Computed values

| formula | symmetry | case | functional | remark | result |
|---|---|---|---|---|---|
| F-doped Σ7 (213̄0)[0001] symmetric tilt grain boundary of hcp Ru | - | areal solute density 1/0.61 nm⁻² | PBEsol | only its sign in r2SCAN was checked against measurements; the host has moments that may be an artifact | ΔW_sep per solute atom (Rice-Wang), solute at the most stable site of either fracture surface, negative for embrittlement -3.74 eV |
| hydroxylated wz-ZnO(0001) (5.6 μ-OH nm⁻²) | - | C atom (in C2H5O3Zn; bonded to 3 H and C) of the adsorbed product of the step O-ZnEt* + O3 → O-Zn(OOOEt)* (earlier: ZnEt2 binds at O-H and loses Et as C2H6), at a coverage of 0.92/nm² | HSE06 ΔSCF on r2SCAN+rVV10 geometries | not checked against measurements; the slab has an unscreened polarization field; the product may have lower forms | core-level C 1s binding-energy shift (relative to C bonded to 3 H and C in gaseous ZnEt2) -1.80 eV |
| TiO₂:Lu,H (rutile, 1 Lu_Ti + 1 H_i in 8 f.u.) | - | stress-free P1 cell, most stable atomic arrangement found, axes from the ideal rutile unit cell (a ≤ b) | PBEsol | the same calculation in r2SCAN+rVV10 missed its lab check; undoped rutile TiO2 comes out much too soft | soft phonon frequency for polarization along a 165 cm-1; soft-mode frequency ω_s in the b direction 165 cm-1; soft-mode frequency (E ∥ c) 97 cm-1; soft-mode share of the a-axis lattice permittivity 0.65; proportion of the ionic dielectric response along b arising from the soft phonon 0.59; soft-mode share of the c-axis lattice permittivity 0.22 |
| fully oxygen-covered TiN(111), with the O adatoms extending the N sublattice and a third of them carrying H | - | reacted ClF3 (split into Cl (on Ti), 2 × F (on Ti) and HF (with H from the slab, with no bond to the surface)), at a coverage of 1.08/nm² | r2SCAN on r2SCAN+rVV10 geometries | an idealized termination; other products may be lower | Φ (with adsorbate) 5.98 eV |
| the reaction SiCl2I* → SiCl2* + I* on Si-terminated IrSi(011) (axes b < a < c) | - | - | optB88-vdW//rev-vdW-DF2 | not checked against measurements | ΔE_r (each adsorbed species calculated separately) -0.61 eV |
| antiferrodistortive SrTiO₃ | - | Cu_Ti, charge -1, spin 1, about C1 symmetry, nucleus: O with 2 Ti at 1.97 Å and 2 Sr at 2.67 to 2.73 Å, 5.84 Å from the atom with the most spin | HSE06 | some of the distortion may be the host's own | p-orbital spin population in the atom's PAW sphere 0.007 electrons |
| cubic Fe | #229 | Cᵢ, ferromagnetic state, in equilibrium with 1 bar CH₄ and 1 bar H₂, in the absence of compound formation | PBEsol on rescaled RPBE geometries | the same calculation in RPBE missed its lab check on heats of solution | base-10 logarithm of the solid solubility of carbon at 100 °C in atoms per matrix atom -17.6; base-10 logarithm of the solid solubility of carbon at 400 °C in atoms per matrix atom -7.2; base-10 logarithm of the solid solubility of carbon at 800 °C in atoms per matrix atom -2.2 |
| hydroxylated α-cristobalite SiO₂(101) with 4.9 single silanols per nm² | - | reaction O-Si(nPr)(OMe)2* + H2O → O-Si(OH)(OMe)2* + C3H8 (co-reactant's ligand exchange; following O-H* + Si(nPr)(OMe)3 → O-Si(nPr)(OMe)2* + MeOH; the grafted Si is bonded to one O of the surface), cell cross-section 1.63 nm² parallel to the surface | transition-state theory on RPBE//r2SCAN+rVV10 | r2SCAN+rVV10 missed its lab check on barriers; a higher saddle may lie on the way | lg(r/s⁻¹) per free surface site, gas → TS, 1 Torr, 100 °C -25.9; lg(r/s⁻¹) per free surface site, gas → TS, 1 Torr, 200 °C -20.0; lg(r/s⁻¹) per free surface site, gas → TS, 1 Torr, 300 °C -16.2; lg(r/s⁻¹) per free surface site, gas → TS, 1 Torr, 400 °C -13.5; log10 k (s⁻¹) for barrier crossing from the adsorbed state, 100 °C -17.4; log10 k (s⁻¹) for barrier crossing from the adsorbed state, 200 °C -11.1 |
| unmodified anatase TiO₂(001) | - | etch step CH3Cl(g) → CH3 (on 1 O) + Cl (on 1 Ti) (CH3Cl breaking its C-Cl bond), simulation cell with a 1.28 nm² cross-section parallel to the surface | transition-state theory on ωB97M-V//r2SCAN+rVV10 | not checked against measurements | log10 of the pseudo-first-order rate constant in s⁻¹ per free site, from the gas at 1 Torr and 25 °C -6.0; log10 of the pseudo-first-order rate constant in s⁻¹ per free site, from the gas at 1 Torr and 250 °C -2.8; log10 of the pseudo-first-order rate constant in s⁻¹ per free site, from the gas at 1 Torr and 600 °C -0.8; log10 k (k in s⁻¹) at 25 °C, starting from the adsorbed state -4.4; log10 k (k in s⁻¹) at 250 °C, starting from the adsorbed state 2.7; log10 k (k in s⁻¹) at 600 °C, starting from the adsorbed state 6.5 |
| gas-phase dissociative ionization e⁻ + GaMe2(nBu) → GaMe2 + nBu⁺ (rearranged) + 2 e⁻ | - | - | r2SCAN-D4//ωB97X-D3(BJ) | not checked against measurements | thermochemical reaction threshold ΔE(0 K) 9.91 eV |
| a single Al adatom on Mo(100) | - | - | RPBE | the same calculation in r2SCAN+rVV10 missed its lab check on barriers | adatom migration barrier for hopping in the most favorable direction 1.224 eV; activation barrier for atomic exchange between the adatom and the surface layer 1.358 eV |
| Sc–Cu pair (neutral atoms, isolated) | - | ΔE = E_pair − ΣE_atom, lowest electronic state identified | scalar-relativistic PBE0 | not checked against measurements | two-body interaction energy at 1.8 Å separation 1.122 eV; two-body interaction energy at 2 Å separation -0.375 eV; two-body interaction energy at 2.2 Å separation -1.155 eV |